First-principles data

ordered Si0.125Ge0.875 in P3m1, -3% [0001] uniaxial strain
functional: PBEsol
remark: doubtful
strain-induced change in total energy: 9.010 meV atom⁻¹

titanium orthosilicate in Cmmm, -2.25% biaxial (010) strain at constant perpendicular cell length
functional: PBE
strain-induced change in total energy: 23.05 meV atom⁻¹
average in-plane stress (tensile positive): -18.53 GPa

ordered Ta0.5Nb0.5As0.25P0.75 in Pmm2, -1.2% [100] uniaxial strain
functional: PBEsol
strain-induced change in total energy: 1.829 meV atom⁻¹
uniaxial stress σ (positive in tension): -3.033 GPa

Ga5InP6 in Cm, sheared by +3.6% between the [100] and [001] axes
functional: GFN1-xTB (tight binding)
strain-induced change in total energy: 2.888 meV atom⁻¹
shearing stress (τ): 1.121 GPa

Mg2SnSiN4 in I-4, +1.5% uniaxial strain along [100], other dimensions held
functional: LDA
strain-induced change in total energy: 1.838 meV atom⁻¹
uniaxial stress σ (positive in tension): 3.512 GPa

ordered Sc0.5Ga0.5BN2 in Amm2, +1% [010] uniaxial strain
functional: AM05
strain-induced change in total energy: 0.894 meV atom⁻¹
uniaxial stress σ (positive in tension): 3.380 GPa

Bi2Ge2Te5 in Cm, under biaxial strain of -1% in the (010) plane
functional: PBEsol
strain-induced change in total energy: 1.804 meV atom⁻¹
average in-plane stress (tensile positive): -0.886 GPa

lanthanum gallate in Imma, -0.75% [001] uniaxial strain
functional: MACE-MPA-0+D3(BJ) (machine-learned potential)
strain-induced change in total energy: 0.542 meV atom⁻¹
uniaxial stress σ (positive in tension): -1.952 GPa

8H-silicon carbide, -1.5% [0001] uniaxial strain
functional: PET-OMAD-S (machine-learned potential)
strain-induced change in total energy: 3.767 meV atom⁻¹
uniaxial stress σ (positive in tension): -7.828 GPa

O2Rb2Sn in P212121, under biaxial strain of -1% in the (001) plane
functional: PET-OMat-S+D3(BJ) (machine-learned potential)
strain-induced change in total energy: 0.888 meV atom⁻¹
average in-plane stress (tensile positive): -0.604 GPa

ordered Mg0.5Cd0.5Sn0.5Ge0.5O3 in R3, +3% biaxial (0001) strain at constant perpendicular cell length
functional: r²SCAN
remark: doubtful
strain-induced change in total energy: 26.66 meV atom⁻¹

24R-zinc sulfide, under biaxial strain of +1.5% in the (11-20) plane
functional: Stillinger-Weber (force field)
strain-induced change in total energy: 2.630 meV atom⁻¹
average in-plane stress (tensile positive): 1.400 GPa

Fe2Ni5 in C2/m, +4.5% biaxial strain in the (001) plane
functional: MEAM (force field)
strain-induced change in total energy: 33.84 meV atom⁻¹
average in-plane stress (tensile positive): 9.887 GPa

BCuS2 in I-42d, under biaxial strain of +0.5% in the (001) plane
functional: PBEsol
strain-induced change in total energy: 0.239 meV atom⁻¹

Sn2S3Se in Imm2, -2.4% uniaxial strain along [100]
functional: PBEsol
strain-induced change in total energy: 3.749 meV atom⁻¹
uniaxial stress σ (positive in tension): -2.003 GPa

ordered CdSe0.5Te0.5 in P3m1, -2% [1-100] uniaxial strain
functional: AM05
strain-induced change in total energy: 1.640 meV atom⁻¹
uniaxial stress σ (positive in tension): -0.816 GPa

CoAl in C2/m, +2% biaxial strain in the (010) plane, other dimensions held
functional: PET-OMat-S (machine-learned potential)
strain-induced change in total energy: 9.917 meV atom⁻¹
average in-plane stress (tensile positive): 6.224 GPa

ordered CdSe0.25S0.25Te0.5 in Pm, under biaxial strain of -1.2% in the (001) plane
functional: r²SCAN
strain-induced change in total energy: 2.125 meV atom⁻¹
average in-plane stress (tensile positive): -0.798 GPa

AgGeTm in P-62m, under biaxial strain of -3% in the (0001) plane
functional: MACE-MPA-0 (machine-learned potential)
strain-induced change in total energy: 17.44 meV atom⁻¹
average in-plane stress (tensile positive): -4.819 GPa

Fe2Co3PtNi6 in Pm, -2% biaxial strain in the (010) plane
functional: PBEsol
remark: doubtful
strain-induced change in total energy: 7.891 meV atom⁻¹

Ga3AlO6 in Cm, -1.5% biaxial strain in the (010) plane
functional: GFN1-xTB (tight binding)
strain-induced change in total energy: 3.970 meV atom⁻¹
average in-plane stress (tensile positive): -3.910 GPa

Ag2Cu7NiPt2 in Pmmm, under biaxial strain of -1.2% in the (001) plane
functional: SevenNet-0 (machine-learned potential)
strain-induced change in total energy: 1.695 meV atom⁻¹
average in-plane stress (tensile positive): -1.762 GPa

MgO4SnZn2 in Cm, +4.5% [001] uniaxial strain
functional: rev-vdW-DF2
strain-induced change in total energy: 4.444 meV atom⁻¹
uniaxial stress σ (positive in tension): 2.442 GPa

B1 lithium chloride, under biaxial strain of -1% in the (001) plane
functional: PBEsol
strain-induced change in total energy: 0.745 meV atom⁻¹
average in-plane stress (tensile positive): -0.754 GPa